DFT results

Formula & Space group & Case & Theory & Remark & Pairwise interaction energy ΔE_int (positive = repulsive) [eV] \\
\hline
As14Be2Te19 & #1 & close pair & SCAN+rVV10 & doubtful: it includes the strain energy of another functional's geometry & -1.977 \\
Na3Fe3Se6H2O22 & #1 & close pair & PBEsol & doubtful & -0.002 \\
MoGe5N8 & #53 & far pair & PET-OMat-S (machine-learned potential) & - & -0.033 \\
Pt4In7Fe & #227 & far pair & r2SCAN & doubtful: the run may have ended in a false, metastable or unconverged electronic or spin state & -0.156 \\
Cd4Zn4SeO7 & Cm & middle pair & HSE06 & doubtful: it includes the strain energy of another functional's geometry & -0.925 \\
Li3Ta3O8N & #1 & middle pair & r2SCAN & doubtful: the reference from which the result counts may be unsound & -1.009 \\
Pt3Cu16Au2Zn3 & #5 & far pair & MACE-MPA-0 (machine-learned potential) & - & -0.033 \\
Ba4Mg2AsO5 & C2 & close pair & PET-OMat-S (machine-learned potential) & - & -3.047 \\